Simulation summary

| compound | symmetry | system | theory | remark | result |
|---|---|---|---|---|---|
| NaSbN2 | R-3m | - | DFT-PBEsol | - | bulk modulus 110 GPa |
| tetragonal Y2ZnAl | P4/mmm, tetragonal | - | hybrid DFT (HSE06) | - | lowest optical phonon at the zone centre (negative if imaginary) 117.3 cm⁻¹ |
| orthorhombic SrEuPt2Ge6 | Amm2, orthorhombic | - | hybrid DFT (HSE06) | - | computed band gap 0.0 eV |
| cubic MgCu4Al | F-43m, cubic | - | PET-OMat-S (machine-learned potential) | without LO-TO splitting | highest zone-center phonon frequency 342 cm⁻¹ |
| rhombohedral ScTiP2 | R-3m, rhombohedral | at 5 GPa | hybrid DFT (HSE06) | - | lowest optical phonon at the zone centre (negative if imaginary) 220.2 cm⁻¹ |
| Ag2SbS3 | Imm2 | - | hybrid DFT (HSE06) | doubtful: it relaxed to a cell whose proportions differ from the given one's by over 8% | volume 25 Å³ per atom |
| trigonal Li5Zn4 | P-3m1, trigonal | - | hybrid DFT (HSE06) | - | computed band gap 0.0 eV |
| trigonal ordered Si0.5Ge0.25Sn0.25 | P3m1, trigonal | -3% biaxial strain in the (10-10) plane, other dimensions held | HISS+SOC | - | computed band gap 0.0 eV |
| tetragonal Al3NP2 | P-4m2, tetragonal | - | mTASK | - | computed smallest direct gap 1.407 eV |
| tetragonal CuGa3As2Te2 | P-4m2, tetragonal | -0.5% biaxial strain in the (110) plane | DFT-PBEsol | - | volume 25 Å³ per atom |
| rhombohedral ordered In0.4Ga0.6P0.8Sb0.2 | R3m, rhombohedral | -1.6% biaxial strain in the (0001) plane | r2SCAN+D3(BJ)-ATM | - | volume 23 Å³ per atom |
| rhombohedral zinc hexafluorostannate | R-3, rhombohedral | - | DFT-PBEsol | without LO-TO splitting | highest zone-center phonon frequency 596 cm⁻¹ |
| orthorhombic Ta5Ru3 | Cmmm, orthorhombic | - | SCAN+rVV10 | - | density of states within about 0.2 eV of the Fermi level 0.553 states/eV per atom |
| tetragonal CaZrPt2Al | I-4m2, tetragonal | - | DFT-PBEsol | - | volume 20 Å³ per atom |
| trigonal Zr2WN3 | P-3m1, trigonal | - | hybrid DFT (HSE06) | doubtful: it includes the strain energy of another functional's geometry | formation energy -1.1 eV per atom |
| tetragonal CoCuSn4 | P4/mmm, tetragonal | - | DFT-PBEsol | without LO-TO splitting | highest zone-center phonon frequency 188 cm⁻¹ |
| orthorhombic Ni2TaAl3 | Cmmm, orthorhombic | on the lattice of Ti2TaAl3 | hybrid DFT (HSE06) | - | computed band gap 0.0 eV |
| triclinic Cd5HgS6 | P1, triclinic | - | rVV10 | - | mean distance from Cd to its 2 nearest neighbours 2.553 Å |
| orthorhombic ordered Cd0.5Mg0.5S | Pmn21, orthorhombic | -2.4% uniaxial strain along [001] | optB88-vdW | - | energy relative to the unstrained cell 1.189 meV/atom; uniaxial stress, positive in tension -0.593 GPa |
| rhombohedral RbLi2YCl6 | R-3, rhombohedral | at 2 GPa | DFT-PBEsol | without LO-TO splitting | highest zone-center phonon frequency 346 cm⁻¹ |
| Ba3Ga3Ge2SbO14 | P321 | - | DFT-PBEsol | without LO-TO splitting | highest zone-center phonon frequency 795 cm⁻¹ |
| monoclinic Mg4Zn2S4TeSe | Cm, monoclinic | - | hybrid DFT (HSE06) | - | lattice constant a 7.084 Å; lattice constant b 12.14 Å; lattice constant c 6.653 Å; density 3.267 g/cm³; mean distance to the nearest neighbour 2.428 Å; β of the conventional cell 90.16 ° |
| monoclinic ordered Hf0.5Zr0.5S1.5Se0.5 | Pm, monoclinic | +2% uniaxial strain along [001] | rVV10 | - | energy relative to the unstrained cell 3.406 meV/atom; uniaxial stress, positive in tension 2.291 GPa |
| La4Pb3GeO4 | I4mm | - | DFT-PBEsol | - | formation energy -2.1 eV per atom |